[HISS] orthorhombic Zr₃Co₃Zn₂Hg [Amm2, No. 38], (001)-plane biaxial strain: -3%: density of states within about 0.4 eV of the Fermi level = 0.331 states/eV per atom, spin polarisation near the Fermi level = 14.55 %, largest spin moment on one atom = 1.813 μB
[PBEsol] tetragonal Sc₇BiO₄Te₈ [I4mm, No. 107]: density of states within about 0.4 eV of the Fermi level = 0.196 states/eV per atom